First-principles data

CuAgK$_{2}$O$_{4}$ in Amm2 (temperature: 300) was studied in PET-MAD, anharmonic (SCPH), static frequency at 300 K, on a structure that the potential relaxed and DFT didn't, where its lowest static optical phonon frequency at Γ (SCPH, ML potential, 300 K) equals 76 cm-1.
Within PET-OMAD, anharmonic (SCPH), static frequency at 300 K, on a structure that the potential relaxed and DFT didn't, dolomite CaMgC$_{2}$O$_{6}$ (temperature: 300) is found to have a lowest static optical phonon frequency at Γ (SCPH, ML potential, 300 K) of 139 cm-1.
Within PET-MAD, anharmonic (SCPH), static frequency at 300 K, on a structure that the potential relaxed and DFT didn't, CaNi5Si3 in Cmcm (temperature: 300) is found to have a lowest static optical phonon frequency at Γ (SCPH, ML potential, 300 K) of 52 cm-1.